Calculated properties

Cu2Au5Al2 (P1) was studied in r2SCAN, where its N(E_F) including spin-orbit coupling equals 0.27 per eV per atom. Within r²SCAN+rVV10, trigonal Hf2CCl2 (No. 164) is found to have a N(E_F) including spin-orbit coupling of 0.22 per eV per atom and a spin-orbit-corrected cohesive energy E_coh of 6.32 eV per atom. rhombohedral Bi2AsTe (No. 166) was studied in r²SCAN+rVV10, where its N(E_F) including spin-orbit coupling equals 0.41 per eV per atom. Within r2SCAN, rhombohedral Co3WZr2 (No. 166) is found to have a N(E_F) including spin-orbit coupling of 0.71 per eV per atom and a spin-orbit-corrected cohesive energy E_coh of 5.57 eV per atom. rhombohedral VU3Tl3S8 (No. 166) was studied in r²SCAN+rVV10, where its N(E_F) including spin-orbit coupling equals 0.26 per eV per atom. monoclinic Ga5Au2Mg5 (No. 12) was studied in r2SCAN, where its N(E_F) including spin-orbit coupling equals 0.29 per eV per atom. Within r2SCAN, orthorhombic Nb3HfC4 (No. 65) is found to have a N(E_F) including spin-orbit coupling of 0.35 per eV per atom and a spin-orbit-corrected cohesive energy E_coh of 7.70 eV per atom. trigonal PtMg7Ge2 (No. 156) was studied in r2SCAN, where its N(E_F) including spin-orbit coupling equals 0.21 per eV per atom. orthorhombic Ru5Ta2ScB2 (No. 65) was studied in r2SCAN, where its N(E_F) including spin-orbit coupling equals 0.34 per eV per atom and its spin-orbit-corrected cohesive energy E_coh equals 6.84 eV per atom. Within r2SCAN, Y5Ge2Sb (I4/mcm) is found to have a N(E_F) including spin-orbit coupling of 0.66 per eV per atom. Within r2SCAN, orthorhombic Sn8PdLa4 (No. 25) is found to have a N(E_F) including spin-orbit coupling of 0.38 per eV per atom. hexagonal AuHf4C3 (No. 194) was studied in r2SCAN, where its N(E_F) including spin-orbit coupling equals 0.41 per eV per atom. LaPt2Al5 (Immm) was studied in r2SCAN, where its N(E_F) including spin-orbit coupling equals 0.27 per eV per atom and its spin-orbit-corrected cohesive energy E_coh equals 4.98 eV per atom. orthorhombic CuRhNiHf (No. 47) was studied in r2SCAN, where its N(E_F) including spin-orbit coupling equals 0.23 per eV per atom and its spin-orbit-corrected cohesive energy E_coh equals 5.50 eV per atom. Within r²SCAN+rVV10, tetragonal BiInZr (No. 139) is found to have a N(E_F) including spin-orbit coupling of 0.24 per eV per atom. tetragonal BiBa4Se2 (No. 141) was studied in r²SCAN+rVV10, where its N(E_F) including spin-orbit coupling equals 0.42 per eV per atom.